First-principles data

r²SCAN+D3(BJ) run on Si2H4O2SSe (Pc), under 1 GPa pressure finished: hole mass (harmonic mean over directions) = 2.681 m_e
DFT-PBEsol run on Co2FeSi (Pm-3m) finished: computed band gap = 0.00 eV
DFT-r2SCAN run on ordered MnSe0.2Te0.8 (I-4m2), constrained to the Cd5SeTe4 lattice finished: net magnetic moment = 2.50 μB/atom
r²SCAN+D3(BJ) run on NbMoSe4 (P-3m1), uniaxial strain ε = -0.75% along [11-20] finished: volume = 21.2 Å³/atom
DFT-PBEsol run on Ni4S (P-421c) finished: elastic constant C33 = 295.1 GPa, elastic constant C44 = 70.48 GPa, highest zone-centre vibration of the computed cell = 406.4 cm⁻¹, Poisson's ratio (Hill average) = 0.344, longitudinal speed of sound in a polycrystal = 6.053 km/s, transverse speed of sound in a polycrystal = 2.952 km/s
PET-OMat-S (machine-learned potential) run on Ta2Cu3 (I4/mmm) finished: shear modulus (Hill average) = 37.43 GPa, Young's modulus (Hill average) = 104.3 GPa, elastic constant C11 = 192.5 GPa, elastic constant C12 = 145.6 GPa, elastic constant C13 = 158.1 GPa, elastic constant C33 = 167.5 GPa
rSCAN run on Co2PtPdSi2 (P-4m2) finished: formation energy = -0.39 eV/atom
DFT-HSE06 run on Cu4CdHgCl8 (Amm2) finished: density = 4.065 g/cm³, mean distance to the nearest neighbour = 2.377 Å, lattice constant a = 7.752 Å, lattice constant b = 7.753 Å, lattice constant c = 11.57 Å, mean distance from the Cl site to its 3 nearest neighbours = 2.409 Å